DyTiO3Cl [C2/m] by r2SCAN+rVV10 -> modulus of rigidity 46 GPa, Young's modulus 120 GPa
TiPt$_2$Cu [I4/mmm, No. 139] by r2SCAN -> modulus of rigidity 95 GPa, Young's modulus 249 GPa